First-principles data

porous organosilicate glass (SiCOH) with two methyl groups to three Si (modelled as Si27C18O45H54), one Kr atom, at one cell's bottleneck, centred 2.64 Å from the nearest atom of the undisturbed glass, closest contact Kr to H 2.87 Å by r2SCAN+rVV10 (remark: the glass is a bond-switching model; a lower path may be missing; the top is approximate, as no saddle converged) -> hop length 4.0 Å, maximum displacement of any glass atom between the initial and final states of the hop 0.3 Å, energy barrier for that single jump from its higher-energy side at coarser settings 0.03 eV, ΔE‡ for that one hop from the deeper to the shallower site (coarser settings) 0.06 eV
the reaction MoBr4* → MoBr3* + Br* on Mo(110) precovered with 8.0 N per nm², 1.12 nm² cell by RPBE//rev-vdW-DF2 (remark: the saddle has no imaginary mode on a rigid slab; the layer rearranges into a higher form than its reference, and a lower one may exist; the clean surface's value is doubtful) -> coverage-induced shift of the transition-state energy from its clean-surface value, both relative to the gas phase 3.58 eV
hydroxylated rutile SnO2(110), with 4.7 terminal OH and 4.7 bridging OH per nm², after replacing 7.0 OH per nm² by F, reaction OH(surface) + 1/2 F2(g) → F(surface) + 1/2 O2(g) + 1/2 H2(g), 1.29 nm² cell by HSE06//r2SCAN+rVV10 (remark: not checked against measurements; sensitive to the slab's thickness) -> coverage-averaged reaction energy, 0 → this coverage -0.40 eV
Ru(0001) with a quarter monolayer of atomic oxygen adsorbed at hcp hollows in a (2×2) arrangement, C atom (bonded to 2 F and C, and to Ru of the surface) of intact adsorbed hexafluorobutadiene, coverage = 0.99/nm2 by r2SCAN ΔSCF on r2SCAN+rVV10 geometries (remark: its lab check passed, but had no case like this; at best metastable, as a reacted form is lower; a bond of the surface opens) -> C 1s core-level binding energy relative to EF (calibrated against one experimental peak) 287.34 eV
OH-terminated α-Al2O3(0001) with a bridging-OH coverage of 15.3 per nm², reaction O-H* + Si2Cl6 → O-Si(SiCl3)Cl2* + HCl (first ligand exchange; SiCl3 = trichlorosilyl), 1.37 nm² simulation cell by r2SCAN+rVV10 (remark: this method missed its lab check on barriers; other bonds change too) -> ΔE‡_rev (adsorbed products) 1.44 eV
initially clean Si(100)-p(2×2) with buckled dimers after adsorption of 3.4 HF molecules per nm², reaction HF(g) → HF(surface, split or whole), in-plane supercell area: 1.18 nm2 by (RPA+rSE)@PBEsol//r2SCAN+rVV10 (remark: r2SCAN+rVV10 missed its lab check on metals) -> coverage-averaged reaction energy, 0 → this coverage -3.19 eV
single Cu adatom on clean GaAs(110) by PBEsol (remark: the same calculation in r2SCAN+rVV10 missed its lab check on metal adatoms; the adatom is metastable, as it's lower once it enters or rearranges the surface) -> atomic adsorption energy with respect to the isolated atom (negative means binding) -2.516 eV
electron-impact ion-pair formation from gas-phase Fe(C4H6)(CO)2 producing Fe(C4H6)(CO)⁻ and CO⁺, ligand: butadiene by PBE0-D3(BJ)//ωB97X-D3(BJ) (remark: not checked against measurements; a ground state's spin is unsure) -> thermochemical threshold at 0 K 14.30 eV
non-crystalline Ga-Zn oxide of metal composition Ga:Zn = 5:1, O atom (bonded to 2 Ga and 1 Zn; to 2 Ga and 2 Zn without the defect; 2.52 Å from the defect) at interstitial H (charge +1; as a hydroxyl; nearest metals Ga at 2.5 Å, Ga at 2.5 Å, Zn at 2.5 Å, Zn at 2.5 Å and Ga at 2.6 Å) by r²SCAN (remark: such values missed their lab check; a learned potential made the glass; includes a lasting rearrangement of the glass) -> electric quadrupole coupling constant C_Q of the O-17 nucleus 5.28 MHz, electric-field-gradient (EFG) asymmetry η 0.25
gas-phase electron-impact dissociative ionization SnH2I2 + e⁻ → I⁺ + SnH2I + 2e⁻ by PBE0-D3(BJ)//ωB97X-D3(BJ) (remark: not checked against measurements) -> thermochemical threshold at 0 K 13.02 eV
gaseous RuEt⁺, triplet, rearranged, cation of: ethylruthenium by ωB97M-V//ωB97X-D3(BJ) (remark: the singlet is spin-contaminated, so the true gap is probably about twice this) -> singlet–triplet electronic energy gap (ES − ET) 0.37 eV
a-In–Ga–Zn–O with cation ratio In:Ga:Zn = 10:1:1, O atom (bonded to 3 In and 1 Ga; 3.51 Å from the defect) at interstitial H (charge +1; as a hydroxyl; nearest metals In at 2.6 Å, In at 2.6 Å, In at 3.0 Å, In at 3.1 Å and In at 3.2 Å) by r²SCAN (remark: not checked against measurements; a learned potential made the glass; includes a lasting rearrangement of the glass; without the cell's charged background, about 0.2 eV higher per unit of positive charge; with the core hole its sign may differ) -> ΔEB(O 1s, initial state) with respect to the pristine-film O average 0.52 eV, O 1s BE shift (initial state only, same atom, defective minus pristine) 0.31 eV
wurtzite GaN with La on 8.33% of the cation sites, (0001) film at +1% biaxial strain, one quasi-random Ga44La4N48 cell by r2SCAN+rVV10 -> volume per cation 24.31 Å3, c/a ratio 1.590, average internal cell parameter u, in units of c 0.3815, mean biaxial stress (tension positive) 3.6 GPa
Si2N• dangling-bond center near the nitrided SiO2/Si(001) interface, 1.9 Å into the amorphous SiO2 from interface 2, total charge 0, reaction: N-H → bare N + H in a nearby bond by r²SCAN (remark: one path at one site in one model; not checked against measurements) -> forward reaction barrier 3.54 eV, ETS − EFS 0.71 eV, reaction energy (negative = exothermic) 2.83 eV
gas-phase abstraction from SiCl4 by atomic hydrogen to form SiCl3 and HCl by PBE0-D3(BJ)//ωB97X-D3(BJ) -> ΔrH(298 K) 23.5 kJ mol⁻¹
gaseous triethylarsine (AsEt3), C atom (bonded to 3 H and C; one of 3 alike), isolated molecule by HSE06 ΔSCF on r2SCAN+rVV10 geometries (remark: its lab check passed, but lacked some of these elements) -> binding energy Eb of the carbon 1s level with respect to the vacuum level on a scale anchored to one measured peak 290.47 eV, C 1s binding energy shift relative to C bonded to 4 H in gas-phase CH4 -0.37 eV
non-crystalline Ga-Zn oxide of metal composition Ga:Zn = 1:1, O vacancy (charge +1; the missing O was bonded to 3 Ga; nearest metals Ga at 1.6 Å, Ga at 1.9 Å, Ga at 2.7 Å, Zn at 3.2 Å and Zn at 3.2 Å) by LAK on r2SCAN geometries (remark: not checked against measurements; a learned potential made the glass; this form is never the stable one in HSE06) -> standard deviation σ of the entire In, Ga and H hyperfine pattern in ESR 47.7 mT, rms EPR linewidth ΔB_rms (whole pattern, In, Ga and H hyperfine structure, top-contributing nucleus left out) 27.8 mT, normalized participation ratio of the spin density (~160-atom cell) 0.047
Cu3Au-type LiAu3 by PBEsol + Boltzmann transport with electron-phonon scattering (remark: the same calculation in r2SCAN missed its lab check) -> electron-phonon resistivity ρe-ph at T = 295 K 7.62 μΩ cm, λ_mfp at 295 K, from ρλ/ρe-ph 17.3 nm
non-crystalline In-Zn oxide of metal composition In:Zn = 1:2, O atom (bonded to 3 In and 1 Zn; 3.21 Å from the defect) at an O vacancy holding two H (charge 0; as two H on metals; the missing O was bonded to 4 In; nearest metals In at 2.3 Å, In at 2.6 Å, In at 2.6 Å, In at 2.8 Å and Zn at 3.0 Å) by LAK on r2SCAN geometries (remark: such values missed their lab check; a learned potential made the glass) -> electric quadrupole coupling constant C_Q of the O-17 nucleus 2.44 MHz
isolated neutral C–P atom pair, spin treatment: unrestricted, state: lowest found by scalar-relativistic r2SCAN -> ⟨S²⟩ value at R = 0.3 Å 0.76, ⟨S²⟩ value at R = 0.35 Å 0.76, ⟨S²⟩ value at R = 0.4 Å 0.76, ⟨S²⟩ value at R = 0.45 Å 0.76, ⟨S²⟩ value at R = 0.5 Å 0.76, ⟨S²⟩ value at R = 0.6 Å 0.76
amorphous InGaZnO4 cooled from the melt at 3 K/ps, Zn atom (with a share of the trapped electrons; neighbours O at 1.95, 1.97 and 2.02 Å; nearest metal Ga at 2.54 Å; 1.49 Å from the defect) at an O vacancy (charge 0; the missing O was bonded to 1 In, 1 Ga and 2 Zn; nearest metals Ga at 1.5 Å, Zn at 1.5 Å, In at 2.2 Å, Zn at 2.5 Å and Zn at 3.6 Å) by r²SCAN (remark: such values missed their lab check; a learned potential made the glass; the sign means little, as η is near 1) -> C_Q (e²qQ/h) of ⁶⁷Zn -11.0 MHz, electric-field-gradient (EFG) asymmetry η 0.93
amorphous In-Ga oxide (In:Ga = 3:1), O atom (bonded to 4 In; 2.48 Å from the defect) at an O vacancy (charge +2; the missing O was bonded to 4 In; nearest metals In at 2.0 Å, In at 2.2 Å, In at 2.3 Å, In at 3.0 Å and Ga at 3.2 Å) by r²SCAN (remark: not checked against measurements; a learned potential made the glass; without the cell's charged background, about 0.2 eV higher per unit of positive charge; with the core hole its sign may differ) -> ΔEB(O 1s, initial state) with respect to the pristine-film O average 0.52 eV, O 1s BE shift (initial state only, same atom, defective minus pristine) 0.67 eV
monoclinic (P21/c) HfO2 with Sc on 6.25% of the cation sites and Ta on 6.25% of the cation sites, stress-free, one quasi-random Hf28Sc2Ta2O64 cell by HSE06 on r2SCAN+rVV10 geometries (remark: not checked against measurements) -> calculated energy band gap (counting any defect levels) 5.24 eV
wurtzite Al0.83Sc0.17N doped with 12.5% In on the cation sites, zero stress, one Al34Sc8In6N48 special quasirandom structure (SQS) by PBEsol -> static dielectric constant perpendicular to c at fixed strain 9.63, static dielectric tensor component ε33 at fixed strain 11.94